First-principles data

a free-standing (101) slab of polar orthorhombic (Pca21) ZrO2 with 12 cation layers (polar axis along c, 3 H2O adsorbed on each surface and 1 H⁺ transferred from the positive to the negative surface per 37 Å² cell) was studied in r²SCAN+rVV10 (remark: not checked against measurements), where its average Bader charge per cation in cation layer 1 from the P+ surface equals 2.68 e, its average Bader charge per cation in cation layer 2 from the P+ surface equals 2.68 e, its average Bader charge per cation in cation layer 3 from the P+ surface equals 2.68 e, its average Bader charge per cation in cation layer 4 from the P+ surface equals 2.68 e, its average Bader charge per cation in cation layer 5 from the P+ surface equals 2.68 e and its average Bader charge per cation in cation layer 6 from the P+ surface equals 2.68 e.
Ni(CH3CH(CH3)NCHCHNC(CH3)CH3)/Ni(111) was studied in r²SCAN+rVV10//rev-vdW-DF2 (remark: the same calculation in rev-vdW-DF2 missed its lab check), where its energy of formation from Ni(s), CH4(g), NH3(g) and H2(g) equals 7.63 eV.
surface-bound SiCl on silicon-terminated Mo5Si3(110) was studied in RPBE//rev-vdW-DF2 (remark: the same calculation in rev-vdW-DF2 missed its lab check), where its formation energy relative to SiH4(g), HCl(g) and H2(g) equals -0.98 eV.
Within optB88-vdW//rev-vdW-DF2, the reaction SiH2OC(CH3)(CHC(CH3)(O))* → acac* + SiH2* on Ni/Si-terminated NiSi(010) (axes b < a < c) (acac: acetylacetonate) (remark: the same calculation in rev-vdW-DF2 missed its lab check) is found to have an E_a from the adsorbed reactant of 0.12 eV.
Within PBEsol on r²SCAN geometries, Si_{Ru} in ruthenium aluminide (Pm-3m, No. 221) (chemical potentials bounded by the elemental phases or spontaneous vacancy formation, competing compounds not considered) (remark: not checked against measurements) is found to have an E_sol(Si), Ru-rich, μ_Si = E_bulk(Si) of 0.58 eV and an E_sol(Si), Al-rich, μ_Si = E_bulk(Si) of -0.68 eV.
Within PW6B95-D3(BJ)//ωB97X-D3(BJ), the reactant complex of the gas-phase oxidative addition Ru(chd)(CO)2 + Si2H6 → Ru(SiH3)2(chd)(CO)2 (singlet; chd: 1,3-cyclohexadiene) (remark: not checked against measurements) is found to have a 298 K enthalpy referenced to the isolated reactants of -108.4 kJ/mol.
A C atom (in C3H7Cl2Si; bonded to 2 H and 2 C) of reacted Si(nPr)Cl3 (split into C3H7Cl2Si (on Hf and O) and Cl (on Hf)) on hydroxylated (-111) surface of monoclinic HfO2 with 2.3 terminal and 2.3 bridging OH groups per nm² (adsorption density 0.76 nm⁻²) was studied in PBEsol ΔSCF on r²SCAN+rVV10 geometries (remark: not checked against measurements; other products may be lower), where its core-level C 1s binding-energy shift (relative to C bonded to 2 H and 2 C in gaseous Si(nPr)Cl3) equals -1.49 eV.
Within HSE06-D3(BJ)//r²SCAN+rVV10, the reaction Zn* + F* + CH4(g) → Zn(CH3)* + HF(g) at a top Zn atom (originally bonded to 5 F) on (110) facet of ZnF2 (1.65 nm² surface cell) (remark: not checked against measurements) is found to have a reaction energy of the ligand's uptake of 1.92 eV.